Simulation summary

r2SCAN+rVV10 predicts that an antipolar o-HfO2 (100) film (Pbca, freestanding, 6 cation layers thick) (top and bottom surfaces each with 2 HF added per 26 Å², Miller indices of the 10.0 × 5.2 × 5.0 Å cell) (remark: not checked against measurements) has a mean bond length in cation layer 1 (counted from the surface, mean of both faces) of 2.102 Å, a mean bond length in cation layer 2 (counted from the surface, mean of both faces) of 2.133 Å and a mean bond length in cation layer 3 (counted from the surface, mean of both faces) of 2.132 Å. r2SCAN+rVV10 predicts that an m-Hf0.5Zr0.5O2 (-111) slab in vacuum (P21/c, 4 cation layers) (clean surfaces, Hf and Zr occupying alternate lattice planes) (remark: not checked against measurements) has a mean bond length in cation layer 1 (counted from the surface, mean of both faces) of 2.115 Å and a mean bond length in cation layer 2 (counted from the surface, mean of both faces) of 2.133 Å. r2SCAN+rVV10 gives a free-standing ZrO2 slab (parent phase: polar orthorhombic Pca21, orientation: (011), cation layers: 8) (polar axis ∥ c, surface O-to-F exchange (2 F per O) at a coverage of 3 exchanged O per 38 Å² on each face) (remark: not checked against measurements) a mean bond length in cation layer 1 (counted from the polarization's positive face) of 2.073 Å, a mean bond length in cation layer 2 (counted from the polarization's positive face) of 2.131 Å, a mean bond length in cation layer 3 (counted from the polarization's positive face) of 2.126 Å, a mean bond length in cation layer 4 (counted from the polarization's positive face) of 2.131 Å, a mean bond length in cation layer 5 (counted from the polarization's positive face) of 2.136 Å and a mean bond length in cation layer 6 (counted from the polarization's positive face) of 2.135 Å.